DFT results

1. Al₃Pt₂ (P-3m1), unsupported Ø 0.44 nm nanowire with [0001] axial orientation, made, wire stoichiometry Al₃Pt₂, 5 atoms in the 1D unit cell: PBEsol on rescaled r²SCAN geometries (remark: not checked against measurements) excess energy over the bulk crystal (0 K) 1.625 eV/atom, excess energy per nominal surface area (0 K) 1.81 J/m²
2. TiSi₂ (Cmcm), unsupported Ø 1.51 nm nanowire with [001] axial orientation, made, wire stoichiometry Ti₁₅Si₃₀, 45 atoms in the 1D unit cell: r²SCAN (remark: not checked against measurements; magnetic here, unlike the bulk, perhaps spuriously) excess energy over the bulk crystal (0 K) 0.446 eV/atom, excess energy per nominal surface area (0 K) 1.90 J/m²
3. MoP (P-6m2), unsupported Ø 1.91 nm nanowire with [2-1-10] axial orientation, made, wire stoichiometry Mo₃₂P₃₂, 64 atoms in the 1D unit cell: RPBE on rescaled r²SCAN geometries (remark: not checked against measurements) excess energy over the bulk crystal (0 K) 0.391 eV/atom, excess energy per nominal surface area (0 K) 2.05 J/m²
4. TaSi₂ (P6₂22), unsupported Ø 1 nm nanowire with [0001] axial orientation, made, wire stoichiometry Ta₁₂Si₂₄, 36 atoms in the 1D unit cell: PBEsol on rescaled r²SCAN geometries (remark: not checked against measurements; partly reconstructed from the ideal cut) excess energy over the bulk crystal (0 K) 0.871 eV/atom, excess energy per nominal surface area (0 K) 2.44 J/m²
5. Al3Ir (P63/mmc), free-standing 1.49 nm thick (11-20) film, 7 atomic layers: r²SCAN (remark: not checked against measurements) excess energy over the bulk crystal (0 K) 0.170 eV/atom, excess energy per nominal surface area (0 K) 1.33 J/m²
6. VSi₂ (P6₂22), unsupported Ø 0.95 nm nanowire with [0001] axial orientation, made, wire stoichiometry V₁₂Si₂₄, 36 atoms in the 1D unit cell: PBEsol on rescaled r²SCAN geometries (remark: not checked against measurements) excess energy over the bulk crystal (0 K) 0.804 eV/atom, excess energy per nominal surface area (0 K) 2.46 J/m²
7. Co (P6₃/mmc), substrate-free layer, 2.38 nm thick, parallel to the (0001) plane, 12-layer slab: GGA-PBEsol (remark: not checked against measurements) excess energy over the bulk crystal (0 K) 0.137 eV/atom, excess energy per nominal surface area (0 K) 2.52 J/m²
8. AlPt (P2₁3), substrate-free layer, 3.9 nm thick, parallel to the (100) plane, 32 atomic planes, top and bottom Al/Pt-terminated and truncated 0.92 Å above the next Al/Pt plane: RPBE on rescaled r²SCAN geometries (remark: not checked against measurements) excess energy over the bulk crystal (0 K) 0.058 eV/atom, excess energy per nominal surface area (0 K) 1.22 J/m²